formula, space group, system, theory, remark, result
CsRbLi2Zn2O4, C222, "+2% uniaxial strain along [001], other dimensions held", PBEsol, -, computed bandgap 2.29 eV
orthorhombic N3Ta2W, #38, -, r²SCAN, -, λ 0.897; mean free path of electrons at 300 K 3.932 nm
trigonal AlAs3In5Sb3, #156, -, vdW-DF3-opt2, -, mean atomic volume 31.2 Å³/atom
La2Rh2Ag, P2/m, -, r²SCAN, -, shortest La–neighbor distance in the first coordination shell 2.858 Å; d_max from La to its first coordination shell 2.859 Å
rhombohedral HfMoN2Zr, #160, -, r²SCAN, -, ρ 10.02 g/cm^3; avg. NN distance r_NN 2.203 Å; unit cell dimension a 3.169 Å; c-axis lattice parameter 22.49 Å; ⟨d⟩ from the Mo site to its 3 NNs 2.133 Å
rhombohedral Cr2Ge2STe3, #160, -, SevenNet-0 (machine-learned potential), doubtful: it relaxed to a cell whose proportions differ from the given one's by over 8%, mean atomic volume 23.2 Å³/atom
trigonal AlBP2, #156, -, HSE12, -, computed bandgap 1.38 eV
tetragonal As3Ca4Cu4Sb, #107, external pressure of 10 GPa, PET-OMat-S (machine-learned potential), without LO-TO splitting, highest optical phonon frequency at Γ 268 cm^-1
TaZr2Mn, Immm, -, HSE06, -, DOS near E_F (about ±0.2 eV) 0.681 states/eV per atom; avg. Fermi velocity v_F 3.808 10⁵ m/s; VRH shear modulus G 65.20 GPa; Hill Young's modulus E_H 169.5 GPa; Hill-averaged Poisson ratio 0.300; longitudinal sound velocity v_l (polycrystalline) 4.895 km s⁻¹
orthorhombic I3Rb2Tl, #71, under biaxial strain of -0.75% in the (001) plane, HSE06, -, d_max from Tl to its first coordination shell 3.636 Å; strain along the (001) plane normal 0.646 %
ZrNi4Ag, F-43m, -, r²SCAN, -, mean atomic volume 13.0 Å³/atom
Cd3S2Te, P3m1, -, r²SCAN, -, lowest optical phonon frequency at Γ (imaginary shown as negative) 28.08 cm^-1; isotropic average of the lattice thermal conductivity tensor at 300 K 4.601 W/mK; κ_ph(300 K) perpendicular to the c axis 4.792 W/mK; isotropic average of the lattice thermal conductivity tensor at 300 K in the absence of isotopic disorder 4.684 W/mK
ScAg5Si, P4/mmm, on the lattice of ScPt5Si, HISS, -, computed bandgap 0.00 eV
cubic AuBaCaP, #216, -, WC, -, ΔH_f -0.86 eV per atom
Ca2Co4B4ON, Cmmm, -, HSE06, -, lowest optical phonon frequency at Γ (imaginary shown as negative) 173.2 cm^-1
Ru, Fm-3m, -, LDA, -, DOS near E_F (about ±0.2 eV) 1.010 states/eV per atom; avg. Fermi velocity v_F 7.194 10⁵ m/s; ΔE vs. HCP 118.7 meV per atom